Computed values

When MgGeAs2O8 in C2/m (lattice parameters set to MgGeP2O8 values) is calculated with r²SCAN, the computed lowest direct band-gap energy E_dir is 3.205 eV. When RhPt2Zn4 in I4/mmm is calculated with PET-OMat-S (machine-learned potential) (remark: doubtful: it relaxed to a cell whose proportions differ from the given one's by over 8%), the bulk modulus is 139 GPa.